DFT results

MACE-MPA-0 (machine-learned potential) predicts that Mg3HfRh8 [P3m1] has a bulk modulus of 149 GPa.
PET-OMat-S (machine-learned potential) gives SrCoGaO6 [P-31c] a bulk modulus of 85 GPa.
rVV10 gives C8H8OSe2 [P-1] a bulk modulus of 14 GPa.
PET-OMat-S (machine-learned potential) gives Co2PtNi2Al5 [Amm2] a bulk modulus of 165 GPa.
r²SCAN predicts that Mo2FeGaN [P4/mmm] (on the lattice of Cr2FeGaN) (remark: doubtful: a control may not isolate what it is meant to, or may not be quite as described) has a bulk modulus of 276 GPa.
PBEsol predicts that BaCuGa2 [Cmcm] has a bulk modulus of 53 GPa.
PBEsol gives ordered PbSe0.8Te0.2 [I4/m] a bulk modulus of 51 GPa.
PET-OMat-S (machine-learned potential) gives BaAg2AlSe4 [I222] a bulk modulus of 38 GPa.
MACE-MPA-0 (machine-learned potential) gives Al2In4SbPAs4 [Cm] a bulk modulus of 58 GPa.
PET-OMAD-S (machine-learned potential) gives NbW2Ge2Si4 [Fmm2] a bulk modulus of 187 GPa.
MACE-MPA-0 (machine-learned potential) predicts that TiNbV2Pd12 [I4/mmm] has a bulk modulus of 180 GPa.
SevenNet-0 (machine-learned potential) predicts that Li3Au8 [C2/m] has a bulk modulus of 95 GPa.
PBEsol predicts that ZnTlGaSe2Te2 [C2] (on the lattice of ZnInGaSe2Te2) has a bulk modulus of 35 GPa.
r²SCAN gives MoCr4Zn [F-43m] a bulk modulus of 235 GPa.
HSE06 gives Cr2As [Fm-3m] (remark: not the ground state; doubtful) a bulk modulus of 73 GPa.
PET-OMat-S (machine-learned potential) gives MgCd3Zn2Se6 [Cm] a bulk modulus of 47 GPa.
SevenNet-l3i5 (machine-learned potential) predicts that ordered Sr0.25Ca0.75O3 [C2] has a bulk modulus of 67 GPa.
PBEsol gives PuCo3C [Pm-3m] a bulk modulus of 220 GPa.
PET-OMat-S (machine-learned potential) predicts that SnGe12Pb3 [Pm] has a bulk modulus of 47 GPa.
HSE06 gives HfPd9Ga2 [P4/mmm] a bulk modulus of 170 GPa.
PET-OMat-S (machine-learned potential) gives PbGeSi3 [Imm2] a bulk modulus of 59 GPa.
LDA gives CaHfCl6 [R-3] a bulk modulus of 32 GPa.
PBEsol gives CdZn2O3 [P3m1] a bulk modulus of 125 GPa.
PBEsol gives Cd2SbCl [R3m] a bulk modulus of 28 GPa.